r²SCAN+rVV10 gives orthorhombic CrSbSe₃ (space group Pnma) (at 300 K) a median mean free path of heat carriers of 17 nm, a median speed of heat-carrying phonons of 1.7 km s⁻¹ and a median τ of heat-carrying phonons of 11 ps. r²SCAN+rVV10 and r²SCAN predicts that K2Ba3Cu2Sb2S10 (space group C2/m) has a wavenumber ν̃ of the most intense IR line of 315 cm^-1, an intensity of the strongest infrared line of 658 km/mol, a summed IR intensity ΣI_IR of 3986 km/mol and a largest ωLO among the polar modes of 409 cm^-1. r²SCAN+SOC predicts that holes in Ag2As3 (space group C2/m) (remark: The undoped crystal's own electrons and holes change the coefficient by 10 μV/K or more up to 10¹⁹ per cm³ at 600 K and up to 10²⁰ at 900 K, and the second set's often at heavier doping and lower temperature too. Those values, of which some even have their sign reversed, hang on the gap, and on giving electrons and holes the same relaxation time. r2SCAN usually makes a gap too narrow. HSE06 gives these bands a gap of 0.75 eV) has a Seebeck coefficient at 300 K and a carrier concentration of 1e+18 cm⁻³ of 599 μV/K, a Seebeck coefficient at 300 K and a carrier concentration of 1e+19 cm⁻³ of 402 μV/K, a Seebeck coefficient at 300 K and a carrier concentration of 1e+20 cm⁻³ of 210 μV/K and a Seebeck coefficient at 300 K and a carrier concentration of 1e+21 cm⁻³ of 59 μV/K. HSE06+SOC gives holes in In2SnTe (space group I-42d) a peak relaxation-time-normalized power factor at 300 K with S at least 100 μV K⁻¹ in absolute value of 5.0 ×10¹⁰ W/(m K² s) and a peak relaxation-time-normalized power factor at 600 K with S at least 100 μV K⁻¹ in absolute value of 17 ×10¹⁰ W/(m K² s). r²SCAN+SOC predicts that rock-salt PbTe (space group Fm-3m) (remark: The undoped crystal's own electrons and holes change the coefficient by 10 μV/K or more up to 10¹⁸ per cm³ at 300 K, up to 10¹⁹ at 600 K and up to 10²⁰ at 900 K, and the second set's often at heavier doping and lower temperature too. Those values hang on the gap, and on giving electrons and holes the same relaxation time. r2SCAN usually makes a gap too narrow. HSE06 gives these bands a gap of 0.20 eV) has an intrinsic carrier concentration at 300 K of 2e+17 cm^-3, an intrinsic carrier concentration at 600 K of 3.1e+18 cm^-3 and an intrinsic carrier concentration at 900 K of 1.4e+19 cm^-3. r²SCAN+rVV10 gives tetragonal ordered CuGa₀.₅Al₀.₅Te₂ (space group I4̄) (at 300 K) a lattice contribution to the thermal conductivity along a within one grain of size 100 nm of 4.9 W/mK, a b-axis lattice thermal conductivity of a single 100 nm grain of 4.9 W/mK and an intragranular κ_lat along the c axis (grain size 100 nm) of 4.2 W/mK. r²SCAN and r²SCAN+rVV10 predicts that orthorhombic As₂CaSrZn (space group Cmc2₁) (remark: signs depend on the cell's orientation) has a r23^el of -0.31 pm/V, a r13^el of 0.00 pm/V, a r33^el of -0.74 pm/V, a r42^el of -0.30 pm/V and a r51^el of 0.00 pm/V. HSE06 gives orthorhombic GaMoO₈Sr₄ (space group Cmmm) a clamped-ion dielectric permittivity ε(∞) of 4.02, an optical index n of 2.01, a linear birefringence of 0.023, a reflectance in the transparent region below the gap of 0.112 and an electronic polarizability of 23.1 Å³ per formula unit. r2SCAN predicts that monoclinic AgBi₂ClS₃ (space group P2₁/m) has a wavenumber ν̃ of the most intense IR line of 87 cm^-1, an intensity of the strongest infrared line of 1237 km/mol, a summed IR intensity ΣI_IR of 4023 km/mol and a largest ωLO among the polar modes of 307 cm^-1. r2SCAN predicts that rhombohedral BiO₁₂Sc₆ (space group R3̄) has a Bi RMS displacement per axis at 0 K of 0.027 Å, a Sc RMS displacement per axis at 0 K of 0.044 Å and an O RMS displacement per axis at 0 K of 0.058 Å. r2SCAN gives tetragonal BiFMgO₂ (space group P4mm) a maximum squared thickness-shear coupling factor of 18.7 %, a maximum effective transverse piezoelectric coefficient e31,f of 0.76 C m⁻² and a max. energy harvesting FoM of 7.6 GPa. HSE06 gives triclinic Al₄O₁₁Y₄ (space group P1) a clamped-ion dielectric permittivity ε(∞) of 4.45, an optical index n of 2.11, a linear birefringence of 0.104, a reflectance in the transparent region below the gap of 0.127 and an electronic polarizability of 25.9 Å³ per formula unit.